First-principles data

r²SCAN+rVV10 run on KCeAgTe4 (space group Pmmn) finished: Fermi-level density of states = 0.32 per eV per atom